Calculated properties

Compound, Symmetry, System, Theory, εzz (z normal to the (0001) plane) [%]
S₄SnW, "P6̄m2, No. 187", +1.2% (0001) biaxial strain, PBE+D3(BJ), -0.420
C₂N₂Ti₃V, "R3m, No. 160", -1.5% (0001) biaxial strain, PBEsol, 0.972
2H-NbSe₂, "P6₃/mmc, No. 194", -0.5% (0001) biaxial strain, r²SCAN+D3(BJ), 0.308
ClPZr, "P3m1, No. 156", -1.2% (0001) biaxial strain, PBE+D3(BJ), 0.522
19H-CSi, -, -1.5% (0001) biaxial strain, r2SCAN, 0.264
GeBi2Sb2Te7, P3m1, -0.8% biaxial strain in the (0001) plane, rev-vdW-DF2, 0.842
N₂NaNb, "R3̄m, No. 166", +2% (0001) biaxial strain, r2SCAN, -0.767
Li2TaNbO6, R-3, +3.6% biaxial strain in the (0001) plane, PBE, -2.351
CuGaS₂, "R3̄m, No. 166", -1.5% (0001) biaxial strain, r2SCAN, 1.162
ordered Sn₀.₆₂₅Si₀.₃₇₅, "P3m1, No. 156", -1.5% (0001) biaxial strain, PBEsol, 0.888
Li₆O₆Te, "R3̄, No. 148", +2.4% (0001) biaxial strain, PBE, -1.969
HgCd2Zn2S5, R3m, +2% biaxial strain in the (0001) plane, PBE, -1.439
Hg2PBr, R3m, +3% biaxial strain in the (0001) plane, PBE+D3(BJ), -1.712
YSc2InN4, R3m, +0.75% biaxial strain in the (0001) plane, PBE, -0.377
CuPb4Se4S4, R3m, -1.2% biaxial strain in the (0001) plane, PBE, 0.951
Co₅Ni₄Pd, "P3m1, No. 156", -2.25% (0001) biaxial strain, PBEsol, 1.502